Computed values

Fe on Si's site near the interface of pseudomorphic Si0.75Ge0.25 on Si(001), 2.1 Å from interface 1 on the Si₀.₇₅Ge₀.₂₅ side, site with 4 Si neighbors; HSE (remark: one site in one model); U_eff = E(q+1) + E(q−1) − 2E(q) at q = 0: 0.31 eV; U_eff = E(q+1) + E(q−1) − 2E(q) at q = -1: 0.68 eV
interstitial O near the interfaces of Hf₀.₅Zr₀.₅O₂ on an interfacial SiO₂ layer on Si(001), 0.7 Å into the amorphous SiO2 from interface 2, the first interface of SiO2 with Hf0.5Zr0.5O2, bonded to 1 Hf + 2 Zr at charge 0, bonded to 1 Hf + 2 Si at charge -2; TASK (remark: one site in one model; the defect moves or rebonds away from this site; its depth differs with its charge; the same calculation in HSE06 missed its lab check); U_eff = E(q+1) + E(q−1) − 2E(q) at q = -1: -4.15 eV
an O vacancy near the interface of SiO2 on the polar faces of 4H-SiC (model 3), 5.2 Å into the amorphous SiO2 from interface 2, the C face, (000-1), of 4H-SiC against SiO2, at a site bonded to 2 Si; r²SCAN (remark: one site in one model; not converged with the cell's size; the same calculation in HSE06 missed its lab check); U_eff = E(q+1) + E(q−1) − 2E(q) at q = +1: -0.90 eV
P_Si point defect near the interface of SiO₂ on Si₃N₄, layer: amorphous SiO₂, distance from interface 2: 0.9 Å, bonded atoms: 1 N + 3 O; HISS (remark: one site in one model; the same calculation in HSE06 missed its lab check); U_eff = E(q+1) + E(q−1) − 2E(q) at q = 0: -0.37 eV
interstitial O near the SiO₂/Si₀.₇₅Ge₀.₂₅(001) interface, with Si₀.₇₅Ge₀.₂₅ strained to match Si, depth 1.9 Å in amorphous SiO₂ measured from interface 1, bonds to 1 Ge and 2 Si in the +1 charge state and to 2 Si in the -2 state; HSE (remark: one site in one model; its depth differs with its charge; this method missed its lab check); U_eff = E(q+1) + E(q−1) − 2E(q) at q = 0: 3.76 eV
nitrogen substituting for oxygen near the interface of amorphous Al₂O₃ on amorphous InGaZnO₄, 6.6 Å deep in the a-InGaZnO₄ layer measured from interface 2, bonded to 2 Ga, 1 In and 1 Zn; TASK (remark: one site in one model; includes a wider rearrangement of the stack; not converged with the cell's size; its depth differs with its charge; the same calculation in HSE06 missed its lab check); U_eff = E(q+1) + E(q−1) − 2E(q) at q = 0: 0.14 eV
In vacancy near the HfO₂/InAs(001) interface with In termination, 1.0 Å deep in InAs from its bottom cation-terminated (001) interface with HfO₂ (interface 2), site with 2 As and 2 O nearest neighbors; HISS (remark: one site in one model; the defect moves or rebonds away from this site; the same calculation in HSE06 missed its lab check); U_eff = E(q+1) + E(q−1) − 2E(q) at q = +2: -0.45 eV; U_eff = E(q+1) + E(q−1) − 2E(q) at q = +1: 0.89 eV; U_eff = E(q+1) + E(q−1) − 2E(q) at q = 0: -0.26 eV
O vacancy near the interfaces of HfO₂ over SiO₂ on Si(001), d = 1.7 Å into a-SiO₂ from the second SiO₂–HfO₂ interface (#3), 2 Si nearest neighbours; HISS (remark: one site in one model; not converged with the cell's size; the same calculation in HSE06 missed its lab check); U_eff = E(q+1) + E(q−1) − 2E(q) at q = +1: -1.81 eV
interstitial oxygen in amorphous indium gallium zinc oxide (In:Ga:Zn = 1:1:2), at a site where it rests at charge 0 as a peroxide ion, with O bonded to Zn at 1.97 Å, In at 2.17 Å, and O bonded to Zn at 2.06 Å, Zn at 2.06 Å, Zn at 2.41 Å; DD-PBE0 (remark: a learned potential made the glass; not checked against measurements, and a related check on crystals missed; a single hole may be bound too weakly; one site in one model); U_eff: -1.07 eV
N on O's site near the interface of amorphous SiO2 on amorphous InGaZnO4, 2.5 Å into the amorphous InGaZnO4 from interface 1, at a site bonded to 1 Ga + 1 In + 1 Zn; HISS (remark: one site in one model; includes a wider rearrangement of the stack; not converged with the cell's size; the same calculation in HSE06 missed its lab check); U_eff = E(q+1) + E(q−1) − 2E(q) at q = +1: -1.20 eV; U_eff = E(q+1) + E(q−1) − 2E(q) at q = 0: 0.46 eV
interstitial H near the interface of amorphous Al2O3 on bixbyite In2O3(001), 2.6 Å into the bixbyite In2O3 from interface 2, bonded to 1 O at charge +1, bonded to 1 In at charge -1; r²SCAN (remark: one site in one model; the same calculation in HSE06 missed its lab check); U_eff = E(q+1) + E(q−1) − 2E(q) at q = 0: -2.98 eV
interstitial oxygen in amorphous indium gallium zinc oxide (In:Ga:Zn = 2:1:1), at the position where it settles into a peroxide moiety at charge 0, one O threefold coordinated by In at 2.25, 2.27 and 2.28 Å, the other twofold at 2.15 and 2.59 Å; r²SCAN (remark: a learned potential made the glass; not checked against measurements, and a related check on crystals missed; a single hole may be bound too weakly; one site in one model; a lower form of another sort isn't counted); U_eff: -0.39 eV
Ga vacancy near the Al₂SiO₅/GaN(0001) interface, in GaN, 3.5 Å from interface 1 (GaN (0001), Ga face, against Al₂SiO₅), 4 N neighbours; r²SCAN (remark: one site in one model; the defect moves or rebonds away from this site; includes a wider rearrangement of the stack; not converged with the cell's size; an unsure charge correction; the same calculation in HSE06 missed its lab check); U_eff = E(q+1) + E(q−1) − 2E(q) at q = +3: 0.72 eV
interstitial H near the SiO₂/Si₀.₅Ge₀.₅(001) interface, with Si₀.₅Ge₀.₅ strained to match Si, distance to interface 1 = 0.6 Å, in a-SiO₂, CN(Si) = 1 at q = +1, CN(Si) = 1 at q = -1; HISS (remark: one site in one model; includes a wider rearrangement of the stack; its rebonding leaves an atom further out short of a bond; the same calculation in HSE06 missed its lab check); U_eff = E(q+1) + E(q−1) − 2E(q) at q = 0: 0.44 eV
nitrogen substituting for oxygen in amorphous InGaZnO₄, replacing O at a site with unrelaxed neighbours Ga at 1.92 Å, Zn at 2.00 Å, Ga at 2.11 Å, In at 2.25 Å; HISS (remark: a learned potential made the glass; not checked against measurements, and a related check on crystals missed; a single hole may be bound too weakly; one site in one model; includes a lasting rearrangement of the glass); U_eff: -0.86 eV
near-interfacial H_i defect in an a-Al₂O₃/a-SiO₂ stack, host a-Al₂O₃, depth from interface 1: 1.5 Å, bonded neighbors: 1 O at q = +1, 2 Al at q = -1; HSE (remark: one site in one model; the H stays a proton, with its electrons on the stack's own atoms; its depth differs with its charge; this method missed its lab check); U_eff = E(q+1) + E(q−1) − 2E(q) at q = 0: -3.13 eV
interstitial H atom close to the interface of HfO₂/SiO₂ with Si₀.₇₅Ge₀.₂₅(001) pseudomorphically strained to Si, 0.3 Å into the amorphous SiO2 from interface 4, the lower (001) face of Si0.75Ge0.25 against SiO2, bonded to 1 O at charge +1, bonded to 1 Si at charge -1; TASK (remark: one site in one model; its rebonding leaves an atom further out short of a bond; not converged with the cell's size; its depth differs with its charge; the same calculation in HSE06 missed its lab check); U_eff = E(q+1) + E(q−1) − 2E(q) at q = 0: -1.73 eV
a Si vacancy near the interface of nitrided SiO2 on Si(110), 2.7 Å into the Si from interface 1, at a site bonded to 4 Si; r²SCAN (remark: one site in one model; a nearby site is lower; a lower state of another sort isn't counted; the defect moves or rebonds away from this site; includes a wider rearrangement of the stack; its rebonding leaves an atom further out short of a bond; not converged with the cell's size; the same calculation in HSE06 missed its lab check); U_eff = E(q+1) + E(q−1) − 2E(q) at q = +1: 0.36 eV; U_eff = E(q+1) + E(q−1) − 2E(q) at q = 0: 0.76 eV
substitutional N on the O site near the interface of Al₂O₃ on Al₀.₂₅Ga₀.₇₅N(0001), N-face (0001̄) Al₀.₂₅Ga₀.₇₅N/a-Al₂O₃ interface 2, site 1.7 Å into the Al₂O₃, bonded to 3 Al; HSE (remark: one site in one model; the defect moves or rebonds away from this site; this method missed its lab check); U_eff = E(q+1) + E(q−1) − 2E(q) at q = 0: 0.90 eV
near-interfacial O_i defect in an a-HfO₂/a-In₃GaZn₂O₈ stack, 5.1 Å from interface 1 in a-HfO₂, coordinated by 3 Hf and 1 O in the +2 charge state and by 3 Hf in the -2 charge state; TASK (remark: one site in one model; includes a wider rearrangement of the stack; the defect moves or rebonds away from this site; the same calculation in HSE06 missed its lab check); U_eff = E(q+1) + E(q−1) − 2E(q) at q = -1: -0.35 eV
single oxygen vacancy near the interface between (100)-oriented orthorhombic HfO₂ and the amorphous Al₂O₃ beneath it, d = 0.1 Å from interface 2 into the orthorhombic HfO₂ layer, nearest neighbours 1 Al, 2 Hf; HSE (remark: one site in one model; includes a wider rearrangement of the stack; this method missed its lab check); U_eff = E(q+1) + E(q−1) − 2E(q) at q = -1: -0.19 eV
interstitial H near the Si(001)/Si₂N₂O interface, distance to interface 2 = 0.4 Å, in a-Si₂N₂O, CN(N) = 1 at q = +1, CN(N) = 1 at q = -1; TASK (remark: one site in one model; the H stays a proton, with its electrons on the stack's own atoms; the same calculation in HSE06 missed its lab check); U_eff = E(q+1) + E(q−1) − 2E(q) at q = 0: -0.87 eV
N vacancy near the amorphous Al₂O₃/amorphous Si₃N₄ interface, 5.2 Å from interface 2 in a-Si₃N₄, coordinated by 3 Si; HSE (remark: one site in one model; this method missed its lab check); U_eff = E(q+1) + E(q−1) − 2E(q) at q = +1: 2.23 eV; U_eff = E(q+1) + E(q−1) − 2E(q) at q = 0: -0.35 eV; U_eff = E(q+1) + E(q−1) − 2E(q) at q = -1: 1.11 eV
As on Si's site near the interface of Si4O5N2 on Si(001), 1.6 Å into the amorphous Si4O5N2 from interface 2, at a site bonded to 1 N + 3 O; TASK (remark: one site in one model; includes a wider rearrangement of the stack; not converged with the cell's size; the same calculation in HSE06 missed its lab check); U_eff = E(q+1) + E(q−1) − 2E(q) at q = 0: 0.53 eV
Al vacancy near the interface of a SiO₂ layer on the polar faces of Al₀.₂₅Ga₀.₇₅N, 0.6 Å into the Al0.25Ga0.75N from interface 1, the metal face, (0001), of Al0.25Ga0.75N against SiO2, at a site bonded to 3 N + 1 O; r²SCAN (remark: one site in one model; includes a wider rearrangement of the stack; the defect moves or rebonds away from this site; not converged with the cell's size; the same calculation in HSE06 missed its lab check); U_eff = E(q+1) + E(q−1) − 2E(q) at q = +2: 0.63 eV
interstitial O atom near the interface of HfO₂ with GaN(0001), 0.3 Å into the GaN from interface 1, the Ga face, (0001), of GaN against HfO2, bonded to 1 Ga + 1 N at charge 0, bonded to 1 Ga + 2 Hf at charge -2; HISS (remark: one site in one model; the defect moves or rebonds away from this site; its depth differs with its charge; the same calculation in HSE06 missed its lab check); U_eff = E(q+1) + E(q−1) − 2E(q) at q = -1: -1.67 eV
near-interfacial O_i defect in an a-Al₂O₃/a-InGa₃Zn₂O₈ stack, depth 0.8 Å in amorphous InGa₃Zn₂O₈ measured from interface 1, bonds to 1 O and 1 Zn in the +1 charge state and to 1 Al, 1 Ga and 1 Zn in the -2 state; r²SCAN (remark: one site in one model; includes a wider rearrangement of the stack; the defect moves or rebonds away from this site; its depth differs with its charge; the same calculation in HSE06 missed its lab check); U_eff = E(q+1) + E(q−1) − 2E(q) at q = 0: 0.90 eV
unsaturated bond on a Ge atom bonded to three other Ge atoms, close to the interface of GeO₂ on Ge(111), Ge side of interface 2, d = 0.8 Å; HSE (remark: one site in one model; this method failed its lab check on Si and SiC); U_eff = E(q+1) + E(q−1) − 2E(q) at q = 0: 0.36 eV
Sc on Hf's site near the interface of amorphous HfO2 on amorphous SiO2, 0.0 Å into the amorphous HfO2 from interface 2, at a site bonded to 7 O; TASK (remark: one site in one model; involves a charge at which the stack's own anions bond to each other; the same calculation in HSE06 missed its lab check); U_eff = E(q+1) + E(q−1) − 2E(q) at q = 0: -0.03 eV
an O vacancy near the interface of amorphous La2O3 on amorphous HfO2, 1.3 Å into the amorphous HfO2 from interface 1, at a site bonded to 3 Hf + 1 La; TASK (remark: one site in one model; a nearby site is lower; a lower state of another sort isn't counted; includes a wider rearrangement of the stack; the same calculation in HSE06 missed its lab check); U_eff = E(q+1) + E(q−1) − 2E(q) at q = 0: 1.05 eV
V_Si near the interface of Al₂O₃ on the 4H polytype of SiC, (0001) face, in 4H-SiC, 4.0 Å from C-face Al₂O₃/4H-SiC(0001̄) interface 2, site coordinated by 4 C; r²SCAN (remark: one site in one model; the defect moves or rebonds away from this site; includes a wider rearrangement of the stack; involves a charge that breaks a bond of the interface's own; a broken-symmetry spin state; the same calculation in HSE06 missed its lab check); U_eff = E(q+1) + E(q−1) − 2E(q) at q = 0: 0.51 eV
a Mo vacancy near the interface of amorphous HfO2 on monolayer MoS2, 3.0 Å into the monolayer MoS2 from interface 1, at a site bonded to 6 S; TASK (remark: one site in one model; the carrier is trapped on other atoms nearby; not converged with the cell's size; the same calculation in HSE06 missed its lab check); U_eff = E(q+1) + E(q−1) − 2E(q) at q = -2: 0.70 eV